Calculated properties

At the r2SCAN on HSE06 geometries level, a Mg<sub>Al</sub>-Si<sub>Al</sub> pair in theta-aluminium oxide (charge +1, spin 1/2, on the Al site with 4 O at a mean 1.77 Å and the Al site with 6 O at a mean 1.93 Å, about C1 symmetry, nucleus: Mg with 6 O at 1.98 to 2.12 Å, part of the defect, 2.12 Å from the atom with the most spin) (remark: HSE06, which gave the structure, may spread the hole too far; the isotropic part lacks core polarization) shows an isotropic ²⁵Mg hyperfine coupling a of 1.44 MHz and an axial ²⁵Mg hyperfine coupling b (A∥ = a + 2b) of -0.14 MHz.
According to PBEsol on HSE06 geometries, a N<sub>O</sub>-H<sub>i</sub> pair in cubic magnesia [Fm-3m] (charge -1, spin 1/2, about Cs symmetry, nucleus: Mg with 1 H at 1.87 Å and 6 O at 2.07 to 2.19 Å, 1.87 Å from the atom with the most spin) (remark: this charge is never the stable one; the isotropic part lacks core polarization) has an isotropic ²⁵Mg hyperfine coupling a of 0.23 MHz and an axial ²⁵Mg hyperfine coupling b (A∥ = a + 2b) of -0.66 MHz.